According to HSE06, TiGe3O8 (C222) has a ΔE_mix vs. I41/amd TiO2 and I41/amd GeO2 of 17.41 meV per atom.